A Cl atom (bonded to Ti; one of 2 alike) of intact adsorbed TiCl4 on bare monoclinic HfO2(001) (coverage 0.95 per nm²) was studied in r2SCAN on r2SCAN+rVV10 geometries (remark: the surface is metastable, as it has a lower form; at best metastable, as a reacted form is lower), where its ground-state Bader charge of Cl equals -0.53 e, its Bader charge on Cl in the core-hole state, including the charge of the hole equals 0.11 e, its change in adsorbate Bader electron population from the ground state to the core-hole state (overestimates electron transfer) equals 0.24 and its highest minus lowest initial-state Cl 2p3/2 core-level shift (CLS) among like atoms equals 0.27 eV.
Within r2SCAN+rVV10, the band of the Zr-O stretch of O bonded to Hf and Zr (mixed with the Zr-N stretch of N bonded to two C and Zr; Hf-O stretch of OH bonded to Hf and Zr; one mode per cell) at the reacting site after the step Hf-O-H* + Zr(NMe2)4 → Hf-O-Zr(NMe2)3* + HNMe2 (earlier: HfCl4 binds at O-H and loses Cl as HCl, then H2O replaces the grafted group's Cl with OH, releasing HCl (three times)) on low-cristobalite SiO$_{2}$(101) (single-silanol coverage: 4.9 nm⁻²) (1.6 nm² cell) (remark: such values missed their lab check in r2SCAN+rVV10; the product may have lower forms; less sure, as it couples to atoms that were held) is found to have a ν̃_harm of 545 cm⁻¹.